Calculated properties

Within GGA-PBE, tetragonal Al1 Cs1 Hg2 S4 [I-42d] is found to have a formation energy from the elements of -0.77 eV/atom.
MgCoGe [P4/nmm] was studied in r²SCAN (remark: the magnetic order is undecided), where its maximum local moment m_max equals 0.36 μB, its Js equals 0.00 T, its absolute spin polarisation at the Fermi level equals 0.0 % and its energetic preference for ferromagnetism over the lowest-lying alternative ordering equals -0.6 meV per magnetic atom.
Within HSE, trigonal Ru4 Sn1 Te2 Zr3 [P3m1] is found to have a theoretical VBM–CBM gap of 1.23 eV.
Within r²SCAN, rhombohedral Na3 O12 Os4 [R-3m] is found to have a maximum local moment m_max of 1.08 μB, a Js of 0.00 T, an absolute spin polarisation at the Fermi level of 0.0 % and an energetic preference for ferromagnetism over the lowest-lying alternative ordering of -95 meV per magnetic atom.
Within PBEsol+DMFT at 600 K, paramagnetic, rhombohedral B1 Mn1 O3 [R-3] (double counting: following, kelvin: 600) is found to have a gap in the paramagnetic DMFT spectral function of 3.1 eV, a largest dynamically screened local magnetic moment along a single axis in the paramagnetic phase (DMFT) of 4.8 μB and a maximum DMFT instantaneous local moment √⟨m_z²⟩ of 4.84 μB.
Within r²SCAN, orthorhombic Mg1 O3 V1 [Cmcm] is found to have a maximum local moment m_max of 0.68 μB, a Js of 0.00 T and an energetic preference for ferromagnetism over the lowest-lying alternative ordering of -31 meV per magnetic atom.
Within r²SCAN, cubic B1 Gd3 Sn1 [Pm-3m] is found to have a maximum local moment m_max of 7.03 μB, a Js of 0.00 T, an absolute spin polarisation at the Fermi level of 0.0 % and an energetic preference for ferromagnetism over the lowest-lying alternative ordering of -12 meV per magnetic atom.
monoclinic Co1 H1 Mn1 O4 [Pm] was studied in r²SCAN, where its maximum local moment m_max equals 2.43 μB, its Js equals 0.00 T and its energetic preference for ferromagnetism over the lowest-lying alternative ordering equals -32 meV per magnetic atom.
Within r2SCAN+rVV10, Rb2Pt [P63/mmc] is found to have a D_calc of 6.28 g/cc, a signed distance to the hull of all other phases (positive above) of 148 meV per atom and an atomization energy per atom of 2.56 eV/atom.
hexagonal Eu1 Ga2 [P63/mmc] was studied in GGA-PBE, where its maximum local moment m_max equals 6.73 μB, its Js equals 1.20 T, its absolute spin polarisation at the Fermi level equals 64 % and its energetic preference for ferromagnetism over the lowest-lying alternative ordering equals 12 meV per magnetic atom.
rhombohedral O3 Sc1 Ti1 [R-3] was studied in r²SCAN, where its D_calc equals 4.22 g/cc and its atomization energy per atom equals 6.90 eV/atom.
rhombohedral lead selenide [R3] was studied in HSE, where its theoretical Eg^dir equals 1.25 eV. In experiments on PbSe (rocksalt, Fm-3m), the smallest direct gap is 0.29 eV (300 K, direct).